Calculated properties

* MgHCl [P63/mmc, #194], +0.75% biaxial strain in the (11-20) plane: r²SCAN volume per atom 20 Å³/atom
* TaSn2SSe5 [P3m1], -2.25% biaxial strain in the (0001) plane: TASK theoretical energy gap 0.0 eV
* InAl2As3 [Imm2, #44]: GFN1-xTB (tight binding) volume per atom 23 Å³/atom
* CaSnS2 [Fd-3m, #227]: LDA hole effective mass (harmonic mean over directions) 0.484 mₑ